First-principles data

formula & case & functional & remark & electron Fermi energy (E_F − E_c) with the donors replaced by host atoms and their electrons compensated by jellium [eV] \\
\hline
F-43m 3C-SiC with 1.56% Sb occupancy of the C site (7.6×10²⁰ cm⁻³) & periodic dopants in the neutral charge state, lattice vectors of the r2SCAN-relaxed undoped host, spin-orbit effects omitted & r2SCAN meta-GGA & not checked against measurements & 0.422 \\